Computed values

| compound | symmetry | case | method | surface energy σ [J m-2] |
|---|---|---|---|---|
| Ta4CN | #12 | (100) slab | r²SCAN | 3.08 |
| Ta2V3Ge | P63/mmc | (10-13) surface | r²SCAN | 2.70 |